diamond cubic Si (Fd-3m), interstitial Fe, charge +1, spin 3/2, about C3v symmetry, nucleus: Si with 4 Si at 2.35 to 2.36 Å, 4.56 Å from the atom with the most spin, mean of 3 alike | hybrid DFT (HSE06) (remark: the isotropic part lacks core polarization) | ²⁹Si Fermi contact term: -2.93 MHz | ²⁹Si anisotropic hyperfine parameter b (with A∥ = a + 2b): -0.40 MHz